With r2SCAN, we obtain for Pd2SnBi (Pmmn) a calculated SOC-corrected band gap of 0.00 eV.